Task: estimate the r2SCAN result for a 2D form of titanium trifluoride (TiF$_{3}$) (biaxial in-plane strain ε = -1%).
Answer: valence band maximum below the vacuum level 5.2 eV

Task: estimate the rev-vdW-DF2 result for 2H-molybdenum ditelluride (under biaxial strain of +1% in the (0001) plane).
Answer: lattice constant a 3.570 Å, unit-cell edge length c 13.99 Å, ρ 7.555 g cm⁻³, mean NN distance 2.738 Å, min. Mo–1NN distance 2.738 Å and longest center-to-vertex distance in the Mo coordination polyhedron 2.738 Å
Experimentally, unstrained MoTe2 (P63/mmc) has a density of 7.7 g/cm³. Experimentally, unstrained MoTe2 (hexagonal, P63/mmc) has a = 3.52, c = 13.97 Å.

Task: estimate the LDA result for KAlTi$_{2}$O$_{6}$ (Amm2, no. 38) (remark: doubtful).
Answer: directionally averaged hole effective mass (harmonic mean) 1.772 m0

Task: estimate the AM05 result for KLaTi$_{2}$O$_{6}$ (P4/mmm, no. 123) (remark: doubtful).
Answer: electron effective mass m* 0.60 m0

Task: estimate the GFN1-xTB (tight binding) result for 4H-Ge (P63/mmc) (+1.2% biaxial strain in the (0001) plane).
Answer: lowest Γ-point phonon frequency excluding acoustic modes (imaginary reported as negative) 41.71 cm⁻¹

Q: What does HSE06 give for Ga2Al2SbAs3 (Amm2)?
A: The theoretical band gap is 1.1 eV.

Task: estimate the PET-MAD-S 1.6 (machine-learned potential) result for GaZnAlO$_{4}$ (R3m, no. 160) (constrained to the ScZnAlO$_{4}$ lattice).
Answer: lowest Γ-point phonon frequency excluding acoustic modes (imaginary reported as negative) 101.2 cm⁻¹

Q: What does PET-OMat-S (machine-learned potential) give for Pd4GeSi3 (R3) (remark: without LO-TO splitting)?
A: The highest phonon wavenumber at q = 0 (without LO–TO splitting) is 256 cm⁻¹.

Q: What does PBE+D3(BJ) give for Mo2VReS8 (Pmm2, no. 25) (+2% (010) biaxial strain)?
A: The lattice constant a is 3.209 Å, the unit-cell edge length b is 11.59 Å, the unit-cell edge length c is 5.550 Å, the ρ is 5.516 g cm⁻³, the mean NN distance is 2.378 Å and the min. S–1NN distance is 2.353 Å.

Task: estimate the PET-OMAD-S (machine-learned potential) result for In$_{4}$PO$_{4}$I (C2/m, no. 12).
Answer: V/N 19 Å^3/atom

Task: estimate the LDA result for Ru$_{3}$Zr$_{2}$N$_{5}$ (R$\bar{3}$m, no. 166).
Answer: theoretical band gap 0.0 eV

Q: What does PBEsol give for nickel(II) sulfide (NiS) (P4$_{2}$/mmc, no. 131) (constrained to the PtS lattice)?
A: The compression modulus is 45 GPa.
In the lab, unstrained NiS (NiAs type, P63/mmc) shows a bulk modulus of 156 GPa (diamond-anvil powder XRD).

Task: estimate the PBE result for Cs$_{2}$NaLuCl$_{6}$ double perovskite (remark: without LO-TO splitting).
Answer: highest phonon wavenumber at q = 0 (without LO–TO splitting) 275 cm⁻¹

Task: estimate the PBEsol+D3 result for ordered MgSe$_{0.5}$Te$_{0.5}$ (Pmn2$_{1}$, no. 31).
Answer: electron effective mass m* 0.18 m0

Task: estimate the TPSS result for MoSSe (P$\bar{6}$m2, no. 187).
Answer: theoretical direct band gap 0.910 eV

Q: What does MACE-MPA-0 (machine-learned potential) give for Cs$_{2}$Al$_{2}$SO$_{3}$ (R$\bar{3}$m, no. 166) (under biaxial strain of +1.5% in the (0001) plane)?
A: The V/N is 21 Å^3/atom.

Task: estimate the r2SCAN result for SbRuO3 (R3c).
Answer: near-Fermi-level density of states (DOS, window half-width ≈ 0.2 eV) 0.437 states/eV per atom

Q: What does PET-OMAD-S (machine-learned potential) give for ordered Ag$_{3}$Sn$_{0.5}$Ge$_{0.5}$ (Pmm2, no. 25) (remark: without LO-TO splitting)?
A: The highest phonon wavenumber at q = 0 (without LO–TO splitting) is 156 cm⁻¹.

Q: What does TASK give for cubic perovskite magnesium titanate (remark: doubtful)?
A: The electron effective mass m* is 0.67 m0.

Task: estimate the PBEsol result for a 2D form of zirconium ditelluride (ZrTe$_{2}$) (+1% uniaxial strain along the shortest lattice vector).
Answer: work function φ 4.9 eV

Task: estimate the PBEsol result for ordered In$_{0.75}$Ga$_{0.25}$Se (I$\bar{4}$2m, no. 121) (remark: without LO-TO splitting).
Answer: highest phonon wavenumber at q = 0 (without LO–TO splitting) 248 cm⁻¹

Q: What does PBE give for TiRu$_{2}$Al (P4/mmm, no. 123)?
A: The near-Fermi-level density of states (DOS, window half-width ≈ 0.2 eV) is 0.642 states/eV per atom and the ⟨v$_{F}$⟩ is 3.767 10⁵ m/s.

Task: estimate the LDA result for 2H delafossite copper gallium oxide (under biaxial strain of +1.6% in the (0001) plane).
Answer: strain energy per atom 4.496 meV per atom and mean biaxial stress (tension positive) 4.673 GPa

Task: estimate the PBE result for Fe$_{3}$Sb (Pm$\bar{3}$m, no. 221) (remark: doubtful).
Answer: net magnetic moment μ 2.0 Bohr magnetons per atom